First-principles data

- Sc2ZnSb4 (space group P-4m2), +1.6% biaxial strain in the (001) plane, other dimensions held: vdW-DF2 (remark: doubtful) strain energy 5.047 meV/atom
- KSbI4 (space group C2/m), ε_biax = -0.75% in the (100) plane: MACE-MPA-0+D3(BJ) (machine-learned potential) strain energy 0.341 meV/atom, mean biaxial stress (tension positive) -0.173 GPa
- InGaZnO4 (space group R3m), +0.5% biaxial strain in the (10-10) plane: DFT-r2SCAN strain energy 0.409 meV/atom, mean biaxial stress (tension positive) 1.219 GPa
- K2Sn4SeS7 (space group P1), +2% biaxial strain in the (010) plane: PET-OMAD-S (machine-learned potential) strain energy 2.897 meV/atom, mean biaxial stress (tension positive) 0.723 GPa
- disodium hexafluoroiridate (space group P-31m), ε_biax = -0.5% in the (0001) plane: MACE-MPA-0 (machine-learned potential) strain energy 0.144 meV/atom, mean biaxial stress (tension positive) -0.326 GPa
- Zn8SeTe7 (space group Pmm2), +3.6% shear strain between [100] and [001]: PET-OMat-S (machine-learned potential) strain energy 3.373 meV/atom, shear stress 1.054 GPa
- Mo2STe3 (space group P3m1), +3% biaxial strain in the (0001) plane, other dimensions held: DFT (LDA) strain energy 23.67 meV/atom, mean biaxial stress (tension positive) 5.290 GPa
- Ag2CuAl4 (space group R3m), -2% biaxial strain in the (0001) plane: DFT-HSE06 strain energy 7.716 meV/atom, mean biaxial stress (tension positive) -3.908 GPa
- Ti4Co2AgIn4 (space group P2/m), ε_biax = -2.4% in the (001) plane: SevenNet-l3i5 (machine-learned potential) strain energy 8.865 meV/atom, mean biaxial stress (tension positive) -3.376 GPa
- V2Se3 (space group C2/m), +1.6% [010] uniaxial strain: rVV10 strain energy 2.407 meV/atom, axial stress under uniaxial loading (tensile positive) 2.357 GPa
- In4Ga2N3As3 (space group P3m1), ε_biax = +0.75% in the (0001) plane: PET-OMat-S (machine-learned potential) strain energy 0.766 meV/atom, mean biaxial stress (tension positive) 0.790 GPa
- SrV10O15 (space group Cmce), +1% [010] uniaxial strain: DFT-r2SCAN strain energy -49.02 meV/atom